According to LDA, L10 CuNi (remark: doubtful) has a mean density of states in a window of roughly ±0.2 eV centred on EF of 1.131 states/eV per atom.

At the PBE level, a (11-20)-oriented L1₁-ordered CuPt surface (t_film = 8.2 Å) shows a mean density of states in a window of roughly ±0.2 eV centred on EF of 0.863 states/eV per atom.

According to PW91, a (010)-oriented ordered W0.6Mo0.4 surface (Fmmm, No. 69) (t_film = 9.0 Å) has a mean density of states in a window of roughly ±0.2 eV centred on EF of 0.858 states/eV per atom.

At the PBEsol level, a (0001)-oriented 4H-gold surface (t_film = 16.8 Å) shows a mean density of states in a window of roughly ±0.2 eV centred on EF of 0.309 states/eV per atom.